Ba3GeS5 [Pnma, No. 62] / revPBE+D3 / E_form: -1.73 eV atom⁻¹
CoF2 [P42/mnm] / r2SCANh / E_form: -2.51 eV atom⁻¹ [experiment: formation enthalpy = -692 kJ/mol (single crystal, 298 K)]